Calculations on tetragonal BeCd₄Se₄S (No. 82) with PET-OMAD-S+D3(BJ) (machine-learned potential) yield a volume per atom of 24 Å³/atom.
Calculations on orthorhombic Mg₄La₂NdAg₄ (No. 71) with GGA-PBEsol yield a volume per atom of 24 Å³/atom.
With SevenNet-l3i5 (machine-learned potential), we obtain for BaSr8Ca4 (I4/m) a volume per atom of 51 Å³/atom.
Calculations on orthorhombic CoPS (No. 31) with PET-OMat-S (machine-learned potential) yield a volume per atom of 14 Å³/atom.
Calculations on monoclinic PbSnSSe (No. 12) with r²SCAN (remark: doubtful: the cell's symmetry or starting geometry may have kept it from a lower structure) yield a volume per atom of 27 Å³/atom.
Calculations on TiInSn (P21/m) with r²SCAN yield a volume per atom of 21 Å³/atom.
With rev-vdW-DF2, we obtain for monoclinic TaMoSe₄ (No. 12) a volume per atom of 21 Å³/atom.
With GGA-PBEsol, we obtain for monoclinic Zr₂NiCu (No. 11) a volume per atom of 17 Å³/atom.